As2Ga5In3P6 (space group No. 160), Vac_In^× center (site 1 of 3), 48-atom supercell, elemental reference states by r2SCAN+rVV10 -> formation enthalpy 3.80 eV
CsI3Yb (space group No. 62), (001) face, thickness t = 4.2 Å by HSEsol (remark: 4f levels left out) -> computed VBM–CBM gap 4.07 eV